Within PBEsol ΔSCF on r²SCAN+rVV10 geometries, an Al atom (bonded to 3 C) of gaseous tris(tert-butyl)aluminium (Al(tBu)3) (isolated molecule) (remark: its lab check passed, but lacked some of these elements) is found to have a core-level Al 2p3/2 binding-energy shift (relative to Al bonded to 3 Cl in gaseous AlCl3) of -3.75 eV. Within CCSD(T)//ωB97X-D3(BJ), gaseous SnI3 (name: tin triiodide) (remark: not checked against measurements) is found to have a vertical ionization energy of 8.13 eV, an adiabatic ionization energy of 7.64 eV and an adiabatic electron affinity of 3.91 eV. an adsorbed Ti monomer on ML 1T-HfS2 was studied in r²SCAN+rVV10 (remark: this method missed its lab check on barriers; may depend on the cell and k-mesh), where its hopping diffusion barrier in the easiest direction equals 1.045 eV. Within LDA on r²SCAN geometries, the single Shockley stacking fault (3,1) on (0001) in SiC (P63mc) (4H polytype, Zhdanov numbers counted towards the Si face) is found to have a fault energy of 17.8 mJ/m². Within RPBE ΔSCF on r²SCAN+rVV10 geometries, a C atom (bonded to 3 H and C; C-C 1.53 Å) of intact adsorbed GaEt3 on Mo(110), with half a layer of O in threefold hollows (2×1) (coverage 0.89 per nm²) (remark: not checked against measurements; at best metastable, as a reacted form is lower) is found to have a core-level C 1s binding-energy shift (relative to C bonded to 3 H and C in gaseous GaEt3, after adding the adsorbate-free surface's work function) of -1.32 eV. Within PBEsol on r²SCAN+rVV10 geometries, a shorted metal-ferroelectric-metal structure of Pca2_1 Hf0.5Zr0.5O2(001) with W(110) as top and bottom electrodes (8 cation planes thick, ordered alloy, bcc W strained to fit the film, abrupt single-domain model, polarization counted from cubic fluorite, with 1/2 O removed and 1/2 N added for each outermost cation at its top interface, polarized toward the top interface) (remark: the same calculation in HSE06 missed its lab check) is found to have an electron barrier (interface that the polarization points away from) of 1.27 eV, an electron barrier (interface that the polarization points toward) of 1.01 eV, a hole barrier (interface that the polarization points away from) of 2.78 eV and a hole barrier (interface that the polarization points toward) of 3.04 eV. Within RPBE, the Ni adatom on Ni/Si-terminated fluorite NiSi2(110) (ideal cut) (remark: not checked against measurements; which defect holds an off-stoichiometry is unsure; this ideal face wouldn't be stable in equilibrium) is found to have an effective formation energy (against the bulk, stoichiometric crystal at 300 °C) of 1.04 eV. A Zn atom (bonded to 4 O; 3.34 Å from the defect) at interstitial H (charge -1; as a hydroxyl; nearest metals Zn at 2.3 Å, Zn at 2.3 Å, Ga at 2.5 Å, Ga at 2.8 Å and In at 3.0 Å) in non-crystalline In–Ga–Zn oxide with [In]:[Ga]:[Zn] = 1:1:2 was studied in HSE06 on r²SCAN geometries (remark: such values missed their lab check; a learned potential made the glass; metals trap two of the electrons, and in HSE06 such forms are almost never as stable as charge +1), where its quadrupole coupling C_Q of ⁶⁷Zn equals 33.2 MHz. Ti(NMe2)4 adsorbed on amorphous Si3N4 with 4.3 NH2 and 4.3 NH per nm² (coverage 0.86 per nm², intact) was studied in r²SCAN+rVV10 (remark: not checked against measurements; partly dissociated, with a bond stretched by over 18%; one small patch, and a learned potential made the glass; the surface is metastable, as it has a lower form; a bond of the surface opens), where its adsorption energy (negative if bound) equals -1.29 eV. Within RPBE ΔSCF on r²SCAN+rVV10 geometries, a Cl atom (bonded to Ir of the surface) of reacted SiMe3Cl (split into C3H9Si (on O) and Cl (on Ir)) on O-covered Ir(111) (0.25 ML, fcc sites, 2×2) (coverage 0.98 per nm²) (remark: its lab check passed, but had no case like this; other products may be lower) is found to have a core-level Cl 2p3/2 binding energy (from the Fermi level, calibrated to one measured line) of 197.17 eV. Within detailed balance with unit sticking on r²SCAN+rVV10//rev-vdW-DF2, HF/RhAl(110) with mixed Al/Rh termination (remark: the same calculation in rev-vdW-DF2 missed its lab check on binding energies) is found to have a log10 of the desorption rate constant in s⁻¹ (200 °C) of 11.1, a log10 of the desorption rate constant in s⁻¹ (300 °C) of 11.5 and a log10 of the desorption rate constant in s⁻¹ (400 °C) of 11.7. the gas-phase ion-pair formation e⁻ + guan → (CH3)2CHNC(N(CH3)2)NC(CH3)2⁺ + H⁻ + e⁻ (parent molecule: the neutral radical of the N,N'-diisopropyl-2-dimethylamidoguanidinato ligand) was studied in B2GP-PLYP-D3(BJ)//ωB97X-D3(BJ) (remark: not checked against measurements), where its thermochemical threshold energy at 0 K equals 7.63 eV. Within r²SCAN-D4//ωB97X-D3(BJ), gaseous PdF3⁺ (singlet, cation of: palladium trifluoride) (remark: a ground state's spin is unsure) is found to have an electronic energy of the triplet relative to the singlet of -0.51 eV. The Cl_{O}-O_{i} associate in sapphire (aluminum(III) oxide) (charge +1, C1 symmetry, atom: the defect's O, with 1 O and 2 Al as neighbours) was studied in r2SCAN (remark: the structure may be metastable in r2SCAN), where its single-atom (Einstein) wavenumber (stiffest axis, with all other atoms held) equals 874 cm-1, its single-atom (Einstein) wavenumber (middle axis, with all other atoms held) equals 609 cm-1 and its single-atom (Einstein) wavenumber (softest axis, with all other atoms held) equals 340 cm-1. Within LDA, an antiparallel bilayer of ZrSe2 on GaSe sliding from AbbA BaC to AbbA CbA stacking (sites lettered from the bottom, anions in capitals, strained to a common lattice) (remark: not checked against measurements) is found to have a peak interlayer shear stress (out of AbbA CbA stacking) of 579 MPa. Within LAK on r²SCAN geometries, Ti-doped InGaZnO4 (R3m, 11.1% of In sites substituted, 1.4×10²¹ cm⁻³) (crystal with Ga and Zn in separate layers, periodic array of neutral dopants, at the undoped r2SCAN lattice, no spin-orbit coupling) (remark: the same calculation in HSE06 missed its lab check; its carriers are neither clearly free nor bound) is found to have a calculated change in the band gap on doping (between the host-like band edges) of 0.087 eV. A Ga atom (bonded to 4 O; 3.68 Å from the defect) at an O vacancy holding one H (charge +1; as H on metal; the missing O was bonded to 2 In and 1 Ga; nearest metals Ga at 1.5 Å, In at 2.2 Å, In at 2.7 Å, Ga at 3.5 Å and Ga at 3.6 Å) in InGaZnO4 (amorphous, quench rate = 270 K/ps) was studied in HSE06 on r²SCAN geometries (remark: such values missed their lab check; a learned potential made the glass; the sign means little, as η is near 1), where its quadrupole coupling C_Q of ⁷¹Ga equals -15.2 MHz. Within r²SCAN on HSE06 geometries, a P_{O} center in periclase (magnesium monoxide) (charge 0, spin 1/2, about D3d symmetry, nucleus: O with 6 Mg at 2.09 to 2.10 Å, 5.95 Å from the atom with the most spin, mean of 6 alike) is found to have a quadrupole coupling eQVzz/h of ¹⁷O of 0.12 MHz and a net spin on the atom (in its Voronoi cell) of 0.002 electrons. Within r2SCAN, an In atom (bonded to 6 O; 3.24 Å from the defect) at interstitial H (charge +1; as a hydroxyl; nearest metals In at 2.7 Å, Ga at 2.7 Å, In at 2.8 Å, In at 2.8 Å and Ga at 3.2 Å) in non-crystalline In–Ga–Zn oxide with [In]:[Ga]:[Zn] = 4:2:3 (remark: such values missed their lab check, which had only other elements; a learned potential made the glass) is found to have a quadrupole coupling C_Q of ¹¹⁵In of -308 MHz and a field-gradient asymmetry η of 0.13. Within r2SCAN, an O atom (bonded to 2 In and 2 Zn; 3.78 Å from the defect) at an O vacancy holding two H (charge +2; as one H on metal and a hydroxyl; the missing O was bonded to 1 In, 2 Ga and 1 Zn; nearest metals Zn at 1.8 Å, In at 2.0 Å, Ga at 2.4 Å, Ga at 2.8 Å and Ga at 3.2 Å) in non-crystalline In–Ga–Zn oxide with [In]:[Ga]:[Zn] = 1:2:1 (remark: not checked against measurements; a learned potential made the glass; includes a lasting rearrangement of the glass; without the cell's charged background, about 0.2 eV higher per unit of positive charge; with the core hole its sign may differ) is found to have an initial-state O 1s binding-energy shift (relative to its element's mean in the defect-free film) of 0.23 eV and an initial-state O 1s binding-energy shift (relative to the same atom without the defect) of 0.17 eV. the step in which adsorbed WOCl4 and adsorbed Zn react to give adsorbed WOCl3 and adsorbed ZnCl on W(110) was studied in r²SCAN+rVV10//rev-vdW-DF2 (remark: this method puts whole depositions too far uphill), where its reaction energy (each species adsorbed separately) equals -0.69 eV. Within transition-state theory on optB88-vdW//r²SCAN+rVV10 (no better than guessing on published processes), the initial uptake of dichlorobis(cyclopentadienyl)hafnium after the inhibitor bis(dimethylamino)dimethylsilane (100 Pa; a full layer wherever it stays) on bare W(110) versus amorphous Si3N4 with 4.3 NH2 and 4.3 NH per nm² (precursor at 10 Pa) (remark: r2SCAN+rVV10 missed its lab check on sticking probabilities; first steps on ideal surfaces, not a film's selectivity; one patch of a glass that a learned potential made; the reference surface relaxed to a lower form; the slab has a lower form; this approach missed its lab check on selectivity; uptake on W(110) may be too high) is found to have a log10 of the uptake rate on W(110) over that on Si3N4 (150 °C) of -10.3, a log10 of the uptake rate on W(110) over that on Si3N4 (250 °C) of -8.7 and a log10 of the uptake rate on W(110) over that on Si3N4 (350 °C) of -7.4. Within ωB97X-D3(BJ), gaseous Ru(CO)(CNMe) (name: carbonyl(methyl isocyanide)ruthenium) (remark: a ground state's spin is unsure) is found to have a shortest Ru-C distance (center to ligand) of 1.781 Å, a longest Ru-C distance (center to ligand) of 1.816 Å and a C-Ru-C angle of 87 degrees. Within HSE06 + Boltzmann transport with a constant mean free path, HfRuSb (F-43m) (r2SCAN structure) (remark: the same calculation in r2SCAN missed its lab check) is found to have an ordinary weak-field Hall coefficient at 295 K (negative if electron-like) of 2.12 ×10⁻¹⁰ m³/C.